1. TaNBr (space group P3m1, #156), P = 4.5 GPa: PBE+D3(BJ) volumetric change -6.238 %